Computed values

According to PBE+D3(BJ), zirconium platinum sulfide (ZrPtS4) in P3m1, #156 has a lattice constant a of 3.588 Å and a lattice constant c of 10.96 Å.